{"formula": "Zr₂MnIr₂ZnAl₂", "sg": "Fmm2, no. 42", "xc": "MACE-MPA-0 (machine-learned potential)", "formation energy [eV per atom]": -0.57}
{"formula": "V₃Pt₄", "sg": "I4/mmm, no. 139", "xc": "PET-OMAD-S (machine-learned potential)", "formation energy [eV per atom]": -0.43}
{"formula": "carbon disulfide (CS₂)", "sg": "P4₂/mnm, no. 136", "case": "P = 0.5 GPa", "xc": "HSE06+BSE", "binding energy of the lowest direct exciton [eV]": 1.880, "energy of the lowest bright exciton [eV]": 1.929}
{"formula": "RbKLu₂P₂O", "sg": "I4mm, no. 107", "xc": "r2SCAN", "density [g/cm³]": 5.284, "mean distance to the nearest neighbour [Å]": 2.675, "lattice constant a [Å]": 4.516, "lattice constant c [Å]": 17.03, "mean distance from the Lu site to its 2 nearest neighbours [Å]": 2.258}